| Crystal | Space group | Case | Method | Remark | Result |
|---|---|---|---|---|---|
| In$_2$ZnGeN$_4$ | #121 | - | HSE06 hybrid DFT | - | theoretical VBM–CBM gap 1.57 eV |
| In$_3$NaP$_2$Te$_2$ | #115 | - | PET-MAD-S 1.6 (machine-learned potential) | doubtful: the cell is unstable against strain in DFT | bulk modulus K 39 GPa |
| AgMgCa | #107 | - | HSE06 hybrid DFT | - | theoretical VBM–CBM gap 0.00 eV |
| rhombohedral NbKO$_3$ | - | uniaxial strain ε = +4.5% along [11$\bar{2}$0] | DFT-LDA | - | theoretical VBM–CBM gap 2.01 eV |
| Sn$_7$Ge$_3$PbSi | #156 | external pressure of 4.5 GPa | DFT (PBEsol) | without LO-TO splitting | highest optical phonon frequency at Γ 337 1/cm |
| Ge$_8$SiC | #44 | ε$_{biax}$ = -3.6% in the (001) plane | WC | - | mean density of states in a window of roughly ±0.2 eV centred on E$_F$ 0.112 states/eV per atom |
| AuRb$_2$Cs$_2$Br$_3$ | #65 | - | r2SCAN+D4 | - | mean clamped-ion dielectric constant 2.707; static refractive index n(0) averaged over directions 1.645 |
| Nb$_2$BaO$_6$ | #12 | uniaxial strain ε = -0.8% along [001] | r2SCAN meta-GGA | - | lowest optical-branch frequency at the BZ center (negative for an imaginary mode) 83.20 1/cm |
| Rb$_3$ClI$_2$ | #164 | - | TM | - | conduction-band effective mass 0.38 m0 |
| Sn$_2$Ge$_7$Si$_3$ | #156 | +1.5% [1$\bar{1}$00]/[11$\bar{2}$0] shear strain | GFN1-xTB (tight binding) | - | lowest optical-branch frequency at the BZ center (negative for an imaginary mode) 21.31 1/cm |
| ordered Mg$_{0.5}$Zn$_{0.5}$BeSe$_2$ | #111 | - | HSE06 hybrid DFT | - | theoretical VBM–CBM gap 3.55 eV |
| AlGeSi$_6$ | #146 | in the unit cell of SnGeSi$_6$ | vdW-DF | - | mean density of states in a window of roughly ±0.2 eV centred on E$_F$ 0.260 states/eV per atom |
| Al$_2$Mo$_3$Nb$_2$Ta | #5 | - | SevenNet-l3i5 (machine-learned potential) | - | shear modulus (VRH average) 74.70 GPa; Hill Young's modulus E$_H$ 197.6 GPa; VRH Poisson's ratio 0.323; polycrystalline longitudinal sound velocity 5.659 km s⁻¹; speed of sound (shear waves, polycrystal) 2.895 km s⁻¹; θ$_D$ from the mean sound velocity 379.3 K |
| VTaNb | #74 | +4.5% [100]/[001] shear strain | r2SCAN meta-GGA | without LO-TO splitting | highest optical phonon frequency at Γ 331 1/cm |
| TiF | R-3m | +1% biaxial strain in the (0001) plane | r2SCAN+D3(BJ) | - | lattice strain perpendicular to the (0001) planes -0.809 % |
| SiWO5 | C2/c | - | HSE06 hybrid DFT | - | unit-cell edge length a 7.332 angstrom; b 7.630 angstrom; unit-cell parameter c 7.318 angstrom; calculated density 5.401 g/cm^3; mean NN distance 1.696 angstrom; β angle of the conventional unit cell 118.7 deg |